DFT results

Q: What does rev-vdW-DF2 give for the band of the bend of OH bonded to Si (mixed with the Si-O stretch of OH bonded to Si; one mode per cell) at the reacting site before the step O-HfCl3* + H2Se → O-HfCl2(SeH)* + HCl (earlier: HfCl4 binds at O-H and loses Cl as HCl) on low-cristobalite SiO2(101) (single-silanol coverage: 4.9 nm⁻²) (1.6 nm² per periodic cell) (remark: not checked against measurements)?
A: The absolute IR intensity A per cell (E-field perpendicular to the surface) is 53 km/mol.